DFT results

A surface Ru atom (bonded to 6 Al and 4 Ru, and to O of the adsorbate; level with the adsorbate-free surface's top heavy atom) beside reacted NO (split into N (on Al and Ru) and O (on Al and Ru)) on bare, unpassivated (110) RuAl (areal coverage of 1.00 per square nanometer) was studied in r2SCAN ΔSCF on r2SCAN+rVV10 geometries (remark: its lab check passed, but had no case like this; other products may be lower), where its Ru 3d5/2 binding energy shift relative to the substrate peak equals 0.02 eV, its Ru 3d5/2 initial-state shift vs. the substrate line equals 0.14 eV and its Ru 3d5/2 final-state shift vs. the substrate line equals -0.12 eV.